Calculated properties

Formula	Space group	Case	Theory	Remark	Result
B2 C1 S1	I-42d, No. 122	-	DFT (r2SCAN)	-	mean electron effective mass 0.35 electron masses
Ta2 Zr1	P6_3/mmc, No. 194	-	HISS	-	density of states within about 0.4 eV of the Fermi level 1.413 states/eV per atom
YAlC	Cmcm	-	DFT (r2SCAN)	-	density of states within about 0.2 eV of the Fermi level 0.122 states/eV per atom
Te5 Ti3	P-1, No. 2	neutral point defect V_Ti (site 4 of 4), 32-atom supercell, Te-rich conditions	DFT (LDA)	doubtful: it includes the strain energy of another functional's geometry	formation energy 0.56 eV
Sr6AsPSb2	Pmm2	-	PBEsol+D3	-	mean electron effective mass 0.41 electron masses
Ag1 F1 Sr1 Te1	P4/nmm, No. 129	point defect Sb_Te, 1 in every 8 substituted	hybrid DFT (HSE06)	doubtful	net spin moment of the cell 1 μB
Ca2 Ir1 Sr1	Cmcm, No. 63	neutral point defect V_Ir, 24-atom host supercell, chemical potentials taken from the elemental phases	hybrid DFT (HSE06)	doubtful: it includes the strain energy of another functional's geometry	formation energy 1.08 eV
Sc2 Se1	I4/mmm, No. 139	-	DFT (PBEsol)	-	density of states within about 0.4 eV of the Fermi level 0.816 states/eV per atom